Calculated properties

Formula & Symmetry & Case & Functional & Density of states within about 0.2 eV of the Fermi level [states/eV per atom] \\
\hline
CaO6V2 & #123 & on the lattice of CaTa2O6 & PBEsol & 0.227 \\
ScSi2 & C2/m & - & r2SCAN & 0.350 \\